{"formula": "rhombohedral LaAlO3", "sg": "R-3c", "case": "F on O's site, with the pure elements as reservoirs", "xc": "rev-vdW-DF2 with HSE06 band edges", "remark": "not checked against measurements", "formation energy (E_F = E_g/2) [eV]": -0.58, "stable charge state q at midgap E_F [e]": 1}
{"formula": "vacuum-separated HfO2 (111) slab containing 5 cation planes and constructed from the non-centrosymmetric orthorhombic structure (space group Pca2_1)", "case": "polar axis [001], replacements of 3 O by 2 N, 1 per side per 45 Å² cell", "xc": "r²SCAN+rVV10", "remark": "not checked against measurements", "average metal–oxygen bond distance for O bonded to 4 cations at the negatively poled surface [Å]": 2.16, "avg. O Bader charge (bound to 4 cations, negative polar face) [e]": -1.35}
{"formula": "amorphous multicomponent oxide with In, Ga and Zn cations in a mole ratio of 3:2:1", "case": "O atom (bonded to 1 In, 1 Ga and 2 Zn; to 1 In, 1 Ga and 1 Zn without the defect; 2.16 Å from the defect) at interstitial H (charge -1; as H on metal; nearest metals In at 1.8 Å, Ga at 2.0 Å, Zn at 2.0 Å, Ga at 2.8 Å and Ga at 3.1 Å)", "xc": "HSE06 on r²SCAN geometries", "remark": "such values missed their lab check; a learned potential made the glass; usually not the lowest form at this charge", "¹⁷O quadrupole coupling constant (C_Q) [MHz]": 1.89}
{"formula": "amorphous Al2O3 on an amorphous InGaZn4O7 substrate", "case": "N on O's site with added H (charge 0; 6.8 Å into the amorphous InGaZn4O7 from the interface; nearest its centre are H at 1.4 Å, N at 1.4 Å and O at 1.6 Å) in a stack", "xc": "PBEsol on HSE06 geometries", "remark": "atoms' shifts narrowly missed their lab check; one small model of the interface; includes a wider rearrangement of the stack", "initial-state contribution to the defect-induced O 1s binding-energy shift of an atom 1.6 Å from the defect's center [eV]": 0.79, "initial-state contribution to the defect-induced Ga 2p binding-energy shift of an atom 2.0 Å from the defect's center [eV]": -0.03, "initial-state contribution to the defect-induced Zn 2p binding-energy shift of an atom 2.0 Å from the defect's center [eV]": 0.14, "initial-state contribution to the defect-induced Zn 2p binding-energy shift of an atom 2.1 Å from the defect's center [eV]": 0.66, "defect-induced O 1s BE shift without final-state effects (one atom 2.6 Å from the defect center, lower signed value of the 2 site types there) [eV]": -0.35, "defect-induced chemical shift of the oxygen 1s binding energy (initial state, one atom, higher-valued of 2 environments at 2.6 Å from the defect centre) [eV]": 0.07}